{"compound": "zinc-blende GaP", "system": "nitrogen–hydrogen defect pair (N_P–H_i), charge +1, C3v symmetry, local vibrational mode: the 3rd highest of 4, 2-fold degenerate", "method": "r2SCAN", "isotope shift of the harmonic wavenumber (D in place of the defect's H) [cm-1]": -21.8, "harmonic H/D wavenumber ratio (D in place of the defect's H)": 1.050, "isotope shift of the harmonic wavenumber (¹⁵N in place of ¹⁴N at the defect's N) [cm-1]": -12.5}